{"compound": "amorphous In2O3", "system": "O atom (bonded to 3 In; 3.07 Å from the defect) at interstitial H (charge +1; as a hydroxyl; nearest metals In at 2.6 Å, In at 2.7 Å, In at 2.7 Å, In at 2.9 Å and In at 2.9 Å)", "method": "HSE06 on r²SCAN geometries", "remark": "such values missed their lab check; a learned potential made the glass", "C_Q(¹⁷O) [MHz]": 5.87}
{"compound": "F adatom on the Ir(111) surface with an initial B areal density of 23.3 nm⁻²", "system": "surface cell area 1.03 nm²", "method": "rev-vdW-DF2", "remark": "the search may have missed a lower arrangement of the layer", "q_Bader(ads) [e]": -0.84, "work-function difference between the surface with and without the adsorbate [eV]": 0.23, "ω_max of the adsorbate (harmonic) [cm-1]": 719}
{"compound": "ZrC (zirconium carbide)", "space_group": "Fm-3m, no. 225", "system": "Ge at an interstitial site (Ge_i)", "method": "r²SCAN", "remark": "not checked against measurements; it pushes an atom of C off its site", "Ge defect formation energy (reference: elemental bulk Ge) [eV]": 5.71}
{"compound": "antiparallel bilayer of H-WTe2 on PtS2 in AbC AcA stacking", "system": "sites labeled bottom to top, uppercase for anions and lowercase for cations, strained to the same lattice parameter", "method": "rev-vdW-DF2 with spin-orbit coupling", "remark": "not checked against measurements", "VBM energy at K with the top-side vacuum level set to zero [eV]": -4.647, "VBM weight on layer 1 from the bottom [%]": 0.00, "VBM weight on layer 2 from the bottom [%]": 100, "conduction band minimum (CBM) relative to the top-side vacuum level, at 0.50 of the way from Γ to M [eV]": -4.219, "proportion of the conduction-band-edge state localised in layer 1 from the bottom [%]": 86, "proportion of the conduction-band-edge state localised in layer 2 from the bottom [%]": 14}
{"compound": "α-cristobalite SiO2(101) with 4.9 single silanols per nm²", "system": "reaction Si-O-H* + ZrCl4 → Si-O-ZrCl3* + HCl (next cycle's ligand exchange; following O-H* + SiCl4 → O-SiCl3* + HCl and then O-SiCl3* + H2O → O-SiCl2(OH)* + HCl and then O-SiCl2(OH)* + H2O → O-SiCl(OH)2* + HCl and then O-SiCl(OH)2* + H2O → O-Si(OH)3* + HCl; the grafted Si is bonded to one O of the surface), 1.63 nm² cell", "method": "r²SCAN+rVV10", "zero-point energy correction to the activation barrier from the adsorbed state [eV]": -0.13, "ZPE correction to the TS energy (relative to separated reactants) [eV]": -0.11, "ΔE_ZPE for reactant adsorption before reaction [eV]": 0.02, "ZPE correction to the reaction energy from separated reactants to separated products [eV]": -0.13}
{"compound": "a-GaZnO (Ga:Zn = 1:1)", "system": "O atom (neighbours Ga at 1.87 Å (which has 4 O), Ga at 1.93 Å (3 O), Zn at 2.10 Å (4 O); 2.94 Å from the defect) at an O vacancy (charge 0; the missing O was bonded to 2 Ga and 1 Zn; nearest metals Ga at 1.2 Å, Ga at 1.6 Å, Zn at 2.1 Å, Zn at 2.8 Å and Ga at 3.2 Å), smeared by 1 eV, energy axis anchored to the peak position measured for ZnO", "method": "r²SCAN with half a core hole", "remark": "not checked against measurements; a learned potential made the glass", "O K-edge σ_abs at peak 1 of 4 [Mb]": 1.53, "X-ray absorption cross-section σ at the 2nd of 4 O K-edge peaks [Mb]": 0.92, "O K-edge XAS peak height (absolute cross section, 3rd of 4 peaks) [Mb]": 0.78, "σ_abs at the 4th of 4 O K-edge maxima [Mb]": 0.44}
{"compound": "amorphous In-Ga-Zn-O (In:Ga:Zn = 5:1:6)", "system": "Zn atom (neighbours O at 1.94, 1.99 and 2.02 Å; H at 1.58 Å; nearest metal In at 2.95 Å; 1.58 Å from the defect) at an O vacancy holding one H (charge 0; as H on metal; the missing O was bonded to 2 In and 2 Zn; nearest metals In at 1.7 Å, In at 2.1 Å, Zn at 2.5 Å, Zn at 2.7 Å and Zn at 2.9 Å)", "method": "HSE06 on r²SCAN geometries", "remark": "not checked against measurements; a learned potential made the glass; it may ionize in a larger cell; the isotropic part lacks core polarization; this form is never the stable one in HSE06", "⁶⁷Zn isotropic hyperfine parameter A_iso [MHz]": 65.6, "⁶⁷Zn hyperfine coupling Axx (smallest-magnitude principal value) [MHz]": 62.8, "principal ⁶⁷Zn hyperfine coupling constant of intermediate magnitude [MHz]": 63.0, "⁶⁷Zn HFC tensor principal value of greatest magnitude [MHz]": 71.0}
{"compound": "Rh", "space_group": "Fm-3m, no. 225", "system": "C-F pair, with C interstitial and F substituting off-center for Rh,, 108-atom host supercell", "method": "RPBE on rescaled r²SCAN geometries", "remark": "not checked against measurements; may include binding to the vacancy beside F", "binding energy of the lowest-energy configuration found (positive = attractive) [eV]": 0.357}